| Crystal | Symmetry | System | Functional | Result |
|---|---|---|---|---|
| Ta2Mo9 | C2/m | +1.5% [001]/[010] shear strain | r2SCAN meta-GGA | mean distance to the closest neighbouring atom 2.714 Å; smallest first-neighbour distance of tantalum 2.760 Å; longest Ta–X distance (X = first-shell neighbor) 2.799 Å |
| FrK2AgAu2Sb2 | C2/m | - | DFT (PBEsol) | effective mass of electrons 0.18 m0 |
| Nb3PbC | Cmcm | - | PET-OMat-S (machine-learned potential) | formation enthalpy -0.18 eV per atom |
| BaPbSn2O6 | Pmm2 | -1.5% biaxial strain in the (010) plane | r2SCAN meta-GGA | effective mass of electrons 0.26 m0 |